Simulation summary

Formula & Symmetry & System & Method & Remark & Formation energy [eV per atom] \\
\hline
SnMoS₄ & P3m1 & - & AM05 & doubtful: it includes the strain energy of another functional's geometry & -0.40 \\
Zr₃Si₃N₈ & Pm & - & PBE & doubtful: it includes the strain energy of another functional's geometry & -1.01 \\
W₅Te₈ & P3̄m1 & - & LAK & doubtful: it includes the strain energy of another functional's geometry & 0.54 \\
Ta₃Nb₃C₂P₄ & P3̄m1 & - & MACE-MPA-0 (machine-learned potential) & - & -0.53 \\
SnSSe & P21/m & - & PET-OMat-S (machine-learned potential) & doubtful: it includes the strain energy of another functional's geometry & -0.34 \\
WMoP₃N & Cm & - & BLYP & - & -0.19 \\
Ba₃Mg₂Hf₃Sb₁₀ & Amm2 & - & PET-MAD-S 1.6 (machine-learned potential) & - & -0.50 \\
TiSiC₂ & P3m1 & P3m1 atomic arrangement with 12% mixed pairs & PBE & - & -0.19 \\
VHI & P6₃/mmc & - & PBE & - & 0.11 \\
In₃Li₅O₄ & C2/m & - & PBE & - & -1.19 \\
ReMoS2Se2 & P3m1 & - & PBE+D3(BJ) & - & -0.56 \\
cubic PbHfO3 & Pm-3m & started as Pmmm & PBE & - & -2.47 \\
Al₃B₅Sb₈ & Pm & - & PBE+D3(BJ) & - & 0.49 \\
B₄N₃As & P6̄m2 & - & PBE+D3(BJ) & - & 0.26 \\
YPtBi & F-43m & - & SevenNet-0 (machine-learned potential) & - & -1.04 \\
YLuO₃ & R3̄c & - & PBEsol & - & -3.48 \\